Computed values

Task: estimate the HSE06-D3(BJ)//r²SCAN+rVV10 result for the reaction O-H* + Ru(cymene)(chd) → O-Ru(cymene)(chd·H)* (Ru(cymene)(chd) = (1,3-cyclohexadiene)(p-cymene)ruthenium) on hydroxylated monoclinic ZrO2 (-111) surface with a bridging OH density of 4.5 nm⁻² (lateral cell area: 1.33 nm²) (remark: r2SCAN+rVV10 missed its lab check on barriers; a lower path may exist; the saddle may be that of another motion).
Answer: activation barrier (from the adsorbed state) 1.22 eV and transition-state energy (relative to the separated reactants) -0.26 eV

Q: What does r²SCAN+rVV10 give for the reaction [C6H6N]* + MoF6 → F* + [C6H6N]MoF5* at a full inhibitor layer of aniline (bound by aniline → C6H6N* + ½ H2; 2.7 per nm²) on pristine W(110) (lateral cell area: 1.48 nm²) (remark: an unconfirmed saddle)?
A: The reacting Mo-N distance at the transition state is 2.48 Å, the reacting Mo-F distance at the transition state is 3.45 Å, the reacting F-W distance at the transition state is 2.32 Å and the reacting N-W distance at the transition state is 2.38 Å.

Task: estimate the transition-state theory on optB88-vdW//r²SCAN+rVV10 result for tetrakis(ethylmethylamido)hafnium adsorbed on F/TiN(111) (1 ML, adsorbed at the next-layer N sites) (lateral cell area: 0.93 nm²) (remark: not checked against measurements; crowded by its periodic images).
Answer: Arrhenius activation energy of molecular desorption (250 °C) 1.18 eV, log10 of the rate constant of molecular desorption in s⁻¹ (150 °C) 5.3, log10 of the rate constant of molecular desorption in s⁻¹ (250 °C) 8.0, log10 of the rate constant of molecular desorption in s⁻¹ (350 °C) 9.8 and log10 of the rate constant of molecular desorption in s⁻¹ (450 °C) 11.1

Q: What does transition-state theory on r²SCAN+rVV10 give for triethylaluminium adsorbed on a full inhibitor layer of aniline (bound by aniline → C6H6N* + ½ H2; 5.4 per nm²) on bare Cu(111) (1.48 nm² cell, gas at 10 Pa) (remark: not checked against measurements; with estimated vibrations)?
A: The log10 of the equilibrium fractional coverage by the intact molecule, ignoring reactions (250 °C) is -9.0.

Q: What does r²SCAN+rVV10 give for the reaction Cl* + Si3H8 → SiH3* + SiH2(SiH3)Cl on Cl-covered Si0.5Ge0.5(100)-(2×1) in which both atoms of every dimer carry one Cl each (lateral cell area: 1.22 nm²) (remark: this method missed its lab check on barriers; a lower path may exist; one random arrangement of the alloy)?
A: The activation barrier (from the adsorbed state) is 1.82 eV and the transition-state energy (relative to the separated reactants) is 1.50 eV.

Task: estimate the transition-state theory on r²SCAN+rVV10 result for the reaction C4H9S* → C4H9* + S* at a full inhibitor layer of butanethiol (bound by BuSH → C4H9S* + ½ H2; 5.0 per nm²) on Mo(110)-(2×1)-O (0.5 ML, threefold hollow sites) (lateral cell area: 1.82 nm²) (remark: this method missed its lab check on layers' densities and losses; the loss may only thin the layer; the product can fall back, so it assumes a further step that takes 1 s; the products may lie far above their lowest places; with estimated vibrations).
Answer: log10 of the net rate per site in s⁻¹, ignoring competing reactions (150 °C) -3.3, log10 of the net rate per site in s⁻¹, ignoring competing reactions (250 °C) -2.7, log10 of the net rate per site in s⁻¹, ignoring competing reactions (350 °C) -2.3 and log10 of the net rate per site in s⁻¹, ignoring competing reactions (450 °C) -2.1

Task: estimate the ωB97M-V//r²SCAN+rVV10 result for the reaction MoCp2H2 → MoH(C5H5)2* + H* (MoCp2H2 = bis(cyclopentadienyl)dihydridomolybdenum) on amorphous HfO2 with 6.7 OH per nm² (1.19 nm² cell) (remark: not checked against measurements; one patch of a glass that a learned potential made).
Answer: reaction energy (from the separated reactants to the adsorbed products) 0.09 eV

Q: What does transition-state theory on r²SCAN+rVV10 give for tricarbonyl(2,3-dimethylbutadiene)ruthenium adsorbed on hydroxylated wz-ZnO(0001) slab with a bridging OH surface density of 5.6 nm⁻² (lateral cell area: 1.08 nm²) (remark: not checked against measurements; a lower, reacted state exists; the polar slab has an unscreened field)?
A: The Arrhenius activation energy of molecular desorption (250 °C) is 0.74 eV, the log10 of the prefactor of molecular desorption in s⁻¹ (250 °C) is 17.9, the log10 of the rate constant of molecular desorption in s⁻¹ (150 °C) is 9.0, the log10 of the rate constant of molecular desorption in s⁻¹ (250 °C) is 10.8, the log10 of the rate constant of molecular desorption in s⁻¹ (350 °C) is 11.9 and the log10 of the rate constant of molecular desorption in s⁻¹ (450 °C) is 12.7.

Q: What does r²SCAN+rVV10 give for the reaction MoOCl4 → MoOCl3* + Cl* (opening one of the surface's Si-O bonds) on a-SiO2 with 4.1 F/nm² (lateral cell area: 1.45 nm²) (remark: one patch of a glass that a learned potential made; the slab has a lower form)?
A: The Bader charge of the reacting Si atom at the transition state is 3.28 e, the Bader charge of the reacting O atom at the transition state is -1.45 e, the Bader charge of the reacting Mo atom at the transition state is 2.50 e and the Bader charge of the reacting Cl atom at the transition state is -0.73 e.

Q: What does transition-state theory on optB88-vdW//r²SCAN+rVV10 give for HfCl4 adsorbed on a full inhibitor layer of benzenethiol (bound by PhSH → C6H5S* + ½ H2; 1.9 per nm²), less one molecule per cell, on pristine Ru(0001) (lateral cell area: 1.57 nm²) (remark: not checked against measurements; with estimated vibrations)?
A: The Arrhenius activation energy of molecular desorption (250 °C) is 2.52 eV, the log10 of the rate constant of molecular desorption in s⁻¹ (150 °C) is -12.4, the log10 of the rate constant of molecular desorption in s⁻¹ (250 °C) is -6.7 and the log10 of the rate constant of molecular desorption in s⁻¹ (350 °C) is -2.8.

Task: estimate the r²SCAN+rVV10 result for the reaction Hf(NMe2)4 → C8H23HfN4* + H* (by C-H scission; Hf(NMe2)4 = tetrakis(dimethylamido)hafnium) at a full inhibitor layer of butanethiol (bound by BuSH → C4H9S* + H*; 3.6 per nm²), less one molecule per cell, on bare CoSi2(111) with the surface stacking sequence Si/Co/Si (lateral cell area: 1.10 nm²).
Answer: Bader charge of the reacting Si atom at the transition state 0.99 e, Bader charge of the reacting C atom at the transition state -0.05 e and Bader charge of the reacting H atom at the transition state -0.06 e

Q: What does r²SCAN+rVV10 give for bis(cyclopentadienyl)ruthenium adsorbed on OH-terminated amorphous InGaZnO4 (6.9 OH nm⁻²) (lateral cell area: 1.16 nm²) (remark: one patch of a glass that a learned potential made; the slab has a lower form)?
A: The change in the cell's dipole moment on adsorption (positive if its positive end points outward) is 0.20 e Å, the zero-point correction to the adsorption energy is 0.04 eV and the harmonic entropy of adsorption (250 °C, 1 bar) is -164 J/(mol K).

Task: estimate the ωB97M-V//r²SCAN+rVV10 result for the reaction O-H* + HfCp(NMe2)3 → O-Hf(C5H5)(NMe2)2* + HNMe2 (HfCp(NMe2)3 = (cyclopentadienyl)tris(dimethylamido)hafnium) on (0001)-oriented 4H-SiC whose topmost Si atoms each carry one OH (lateral cell area: 0.98 nm²) (remark: r2SCAN+rVV10 missed its lab check on barriers; a higher saddle may lie on the way; on the hexagonally stacked one of this polytype's two terraces).
Answer: activation barrier (from the adsorbed state) 0.29 eV and transition-state energy (relative to the separated reactants) -0.60 eV

Q: What does transition-state theory on rev-vdW-DF2//r²SCAN+rVV10 give for the reaction C5H13O2Si* + H2 → C5H14O2Si + H* at a full inhibitor layer of trimethoxy(propyl)silane (bound by Si(nPr)(OMe)3 + H* → SiC5H13O2* + CH4O; 2.0 per nm²) on a-WO3 with 4.1 OH/nm² (W native oxide model) (10 Pa gas pressure, 1.46 nm² cell) (remark: r2SCAN+rVV10 missed its lab check on layers' densities and losses; one patch of a glass that a learned potential made; the saddle covers only part of the step; with estimated vibrations)?
A: The log10 of the rate constant of the reaction from the adsorbed state in s⁻¹ (250 °C) is -12.9.

Q: What does transition-state theory on r²SCAN+rVV10 give for HfCl4 adsorbed on a full inhibitor layer of butanethiol (bound by BuSH + NH2* → C4H9S* + NH3; 3.4 per nm²), less one molecule per cell, on dimerized Si(100)-(2×1) slab bearing one NH2 per dimer along one side of the row and one H per dimer along the other (lateral cell area: 1.18 nm²) (remark: not checked against measurements; with estimated vibrations)?
A: The Arrhenius activation energy of molecular desorption (250 °C) is 1.40 eV, the log10 of the prefactor of molecular desorption in s⁻¹ (250 °C) is 18.2, the log10 of the rate constant of molecular desorption in s⁻¹ (150 °C) is 1.5, the log10 of the rate constant of molecular desorption in s⁻¹ (250 °C) is 4.7 and the log10 of the rate constant of molecular desorption in s⁻¹ (350 °C) is 6.9.

Task: estimate the RPBE//r²SCAN+rVV10 result for a full inhibitor layer of trimethoxy(propyl)silane (bound by Si(nPr)(OMe)3 → SiC6H15O3* + ½ H2) on bare c-TaN(100) (distorted) (1.54 nm² supercell, coverage of 1.3 molecules/nm²) (remark: r2SCAN+rVV10 missed its lab check on layers' densities and losses; its electronic state is in doubt).
Answer: mean reaction energy per molecule 0.37 eV

Q: What does transition-state theory on rev-vdW-DF2//r²SCAN+rVV10 give for bis(ethylcyclopentadienyl)ruthenium adsorbed on GaN(0001), with OH on three in four of the top Ga atoms and H2O on the rest (1.05 nm² cell, gas at 10 Pa) (remark: not checked against measurements; the polar slab has an unscreened field; the slab has a lower form)?
A: The log10 of the equilibrium fractional coverage by the intact molecule, ignoring reactions (250 °C) is -8.1.

Task: estimate the transition-state theory on HSE06-D3(BJ)//r²SCAN+rVV10 result for the reaction O-H* + MoO2Cl2 → O-MoO2Cl* + HCl at a full inhibitor layer of (dimethylamino)dimethyl(3,3,3-trifluoropropyl)silane (bound by SiMe2(C2H4CF3)(NMe2) + H* → SiC5H10F3* + C2H7N; 1.8 per nm²) on OH-terminated amorphous Al2O3 (7.2 OH nm⁻²) (10 Pa gas pressure, 1.11 nm² cell) (remark: not checked against measurements; from a constrained structure, not a true saddle; one patch of a glass that a learned potential made; the slab has a lower form; with estimated vibrations).
Answer: Arrhenius activation energy of the reaction from the adsorbed state (400 °C) 0.74 eV, log10 of the rate constant of the reaction from the adsorbed state in s⁻¹ (400 °C) 5.0 and log10 of the reaction probability per collision (400 °C) -8.8

Task: estimate the r²SCAN+rVV10 result for the reaction Ru(EtCp)* + H2 → RuH(EtCp)* + H* (with that H on an atom that held the fragment) on amorphous Si3N4 with 4.3 NH2 and 4.3 NH per nm², carrying the product of N-H* + Ru(EtCp)(NC4H4) → N-Ru(EtCp)* + pyrrole (1.16 nm² cell) (remark: not checked against measurements; a higher saddle may lie on the way; a lower path may exist; its edge-sharing tetrahedra may be unusually reactive; one patch of a glass that a learned potential made; the precursor's own reaction is doubtful; the slab has a lower form).
Answer: activation barrier (from the adsorbed state) 0.90 eV and transition-state energy (relative to the separated reactants) 0.81 eV

Task: estimate the r²SCAN+rVV10 result for the reaction N-H* + Ru(PhEt)(Et-chd) → N-Ru(Et-chd)(PhEt·H)* (Ru(PhEt)(Et-chd) = (1-ethyl-1,4-cyclohexadiene)(ethylbenzene)ruthenium) on amorphous Si2N2O with surface coverages of 1.7 nm⁻² for NH2, 3.4 nm⁻² for OH and 3.4 nm⁻² for NH (lateral cell area: 1.18 nm²) (remark: its edge-sharing tetrahedra may be unusually reactive; one patch of a glass that a learned potential made; the slab has a lower form).
Answer: length of the new H-C bond in the product 1.19 Å and length of the new Ru-N bond in the product 2.23 Å